Task: estimate the r2SCAN on r2SCAN+rVV10 geometries result for Zr-substituted 2H-MoS2 (P63/mmc, 2% of Mo replaced, N_Zr = 3.7×10²⁰ cm⁻³) (bulk layered material, ordered neutral dopants, lattice constants fixed at pristine r2SCAN+rVV10 values, SOC neglected) (remark: not checked against measurements; its carriers just fill a band of the ordered array, and might be free in a random alloy).
Answer: ΔE_C on doping, lowest sublevel of the split edge 0.014 eV, spectral weight of the lowest level formed by splitting of the conduction band edge E_c 82 %, shift with doping of the next-to-lowest level of the split conduction band minimum (CBM) 0.066 eV and spectral weight carried by the second-lowest level arising from the conduction-band-edge splitting 15 %

Task: estimate the r2SCAN+rVV10 result for the reaction Si-CH3 + HBr → Si-Br + CH4 of one molecule with one Si-CH3 bond in non-crystalline SiC hydrogenated to 42 at.% H (cell formula Si40C44H60) (for cleavage of one typical Si–C bond of length 1.86 Å, Si center bound to 4 C, departing C bound to 3 H and 1 Si, angles at C of 107°, 113° and 114° to the bond) (remark: barely checked against measurements; the glass is a bond-switching model; probably about 0.2 eV too low, to judge by coupled cluster on molecules; the highest of 2 saddles).
Answer: energy of the transition state with respect to the separated reactants (free molecule and glass) 1.65 eV and ΔE‡ relative to the molecule's lowest minimum beside the bond 1.55 eV

Q: What does r2SCAN ΔSCF on r2SCAN+rVV10 geometries give for a surface Ga atom (bonded to 3 O, and to N of the adsorbate; 1.1 Å below the adsorbate-free surface's top heavy atom) beside reacted SiH2(NEt2)2 (turned into C8H23N2Si (with H from the slab, on Ga and O)) on a-InGaZnO4 functionalized with OH at 6.9 groups/nm² (adsorbate coverage of 0.43 per nm²) (remark: its lab check passed, but had no case like this; one small patch, and a learned potential made the glass; the surface is metastable, as it has a lower form; other products may be lower)?
A: The ΔBE(Ga 2p3/2) vs. the substrate peak is 0.46 eV, the initial-state Ga 2p3/2 chemical shift referenced to the substrate signal is 0.25 eV and the final-state relaxation term in BE(Ga 2p3/2) − BE(substrate Ga 2p3/2) is 0.21 eV.

Q: What does r2SCAN+rVV10 give for polar orthorhombic Hf0.5Zr0.5O2 (space group 29) with cation-site Eu at 6.25% and compensating O vacancies on 1.56% of the O sublattice (stress-free, one Hf15Zr15Eu2O63 SQS, homogeneous ferroelectric reversal along the tetragonal-mediated path) (remark: the tetragonal structure is distorted; 4f levels left out)?
A: The V‡ per cation site is 34.00 Å³ and the calculated E_gap (at the transition state) is 4.1 eV.